crystal  space group  system  method  remark  result
HfAu$_{3}$  Pmmn  cell chosen so that a < b  r2SCAN + SOC + Boltzmann transport  the same calculation in r2SCAN missed its lab check  EMFP at 295 K, ∥ a (ρλ product / phonon-limited resistivity) 7.01 nm; EMFP at 295 K, ∥ b (ρλ product / phonon-limited resistivity) 5.95 nm; electron mean free path in the c direction at 295 K, as the ρλ product over the electron-phonon resistivity 6.10 nm; electron mean free path along [100], weighted by contribution to the current, at 295 K 7.50 nm; current-weighted electron MFP along b at 295 K 6.61 nm; current-weighted electron MFP along c at 295 K 6.54 nm
MoCo2B4  Immm  -  RPBE + Boltzmann transport  the same calculation in r2SCAN missed its lab check  EMFP at 295 K, ∥ a (ρλ product / phonon-limited resistivity) 12.1 nm; EMFP at 295 K, ∥ b (ρλ product / phonon-limited resistivity) 11.8 nm; electron mean free path in the c direction at 295 K, as the ρλ product over the electron-phonon resistivity 13.8 nm; electron mean free path along [100], weighted by contribution to the current, at 295 K 13.9 nm; current-weighted electron MFP along b at 295 K 13.2 nm; current-weighted electron MFP along c at 295 K 14.9 nm
YCoGe2  Cmcm  -  PBEsol + Boltzmann transport  the same calculation in r2SCAN missed its lab check  EMFP at 295 K, ∥ a (ρλ product / phonon-limited resistivity) 6.33 nm; EMFP at 295 K, ∥ b (ρλ product / phonon-limited resistivity) 5.74 nm; electron mean free path in the c direction at 295 K, as the ρλ product over the electron-phonon resistivity 6.44 nm; electron mean free path along [100], weighted by contribution to the current, at 295 K 6.75 nm; current-weighted electron MFP along b at 295 K 6.13 nm; current-weighted electron MFP along c at 295 K 6.66 nm
platinum cobaltate  R$\bar{3}$m  -  RPBE + Boltzmann transport  the same calculation in r2SCAN missed its lab check  EMFP at 295 K, ∥ a (ρλ product / phonon-limited resistivity) 48.5 nm; electron mean free path in the c direction at 295 K, as the ρλ product over the electron-phonon resistivity 21.0 nm; electron mean free path along [100], weighted by contribution to the current, at 295 K 50.3 nm; current-weighted electron MFP along c at 295 K 28.8 nm
CaAg$_{2}$  Imma  -  RPBE + Boltzmann transport  the same calculation in r2SCAN missed its lab check  EMFP at 295 K, ∥ a (ρλ product / phonon-limited resistivity) 20.7 nm; EMFP at 295 K, ∥ b (ρλ product / phonon-limited resistivity) 17.7 nm; electron mean free path in the c direction at 295 K, as the ρλ product over the electron-phonon resistivity 19.0 nm; electron mean free path along [100], weighted by contribution to the current, at 295 K 21.4 nm; current-weighted electron MFP along b at 295 K 19.6 nm; current-weighted electron MFP along c at 295 K 19.6 nm